Simulation summary

Gallium replacing germanium (Ga_Ge) (next to 4 Ni, 4 Pd and 1 Ti) in tetragonal TiPdNi₂Ge₂ in P4mm (substitution level 1/8) was studied in hybrid DFT (HSE06) (remark: doubtful: it includes the strain energy of another functional's geometry), where its ΔE_sub equals 0.01 eV.